{"formula": "CrCo2Al", "sg": "No. 225", "xc": "WC", "net moment [μB/atom]": 0.75, "experimental value": "saturation moment per atom 0.375 μB (L2_1, polycrystal, annealed 1200 K, 24 h)"}
{"formula": "Ta4Nb2C3", "sg": "No. 8", "xc": "DFT-PBEsol", "density of states within about 0.4 eV of the Fermi level [states/eV per atom]": 0.412}